Task: estimate the DD-r²SCANH result for AlAsO4 in I-4.
Answer: computed electronic band gap 9.4 eV

Task: estimate the optB88-vdW result for LaTi2PdRh in Fmm2.
Answer: electronic density of states near the Fermi level (within about 0.4 eV) 0.921 states/eV per atom